First-principles data

Co1 Si1 Ti1 in P4/nmm; hybrid DFT (HSE06); density of states within about 0.4 eV of the Fermi level: 0.475 states/eV per atom; highest zone-centre vibration of the computed cell: 438.7 cm⁻¹
Sc1 Te2 in C2/m; hybrid DFT (HSE06); density of states within about 0.4 eV of the Fermi level: 0.267 states/eV per atom
Cr3 Sb8 W1 in P422, biaxially strained by -3.6% in the (110) plane; DFT (r2SCAN); density of states within about 0.4 eV of the Fermi level: 0.505 states/eV per atom; spin polarisation near the Fermi level: 23.66 %; largest spin moment on one atom: 3.680 μB; energy relative to the unstrained cell: 27.89 meV/atom; mean in-plane stress, positive in tension: -6.005 GPa
Ag1 Au2 Ca3 Pt3 Sr3 in C2; DFT-PBEsol; density of states within about 0.4 eV of the Fermi level: 0.392 states/eV per atom; shear modulus (Hill average): 23.40 GPa; Young's modulus (Hill average): 61.20 GPa; highest zone-centre vibration of the computed cell: 183.2 cm⁻¹; energy of mixing from SrCaPtAu and SrCaPtAg in the Amm2 structure: -1.006 meV/atom; Poisson's ratio (Hill average): 0.307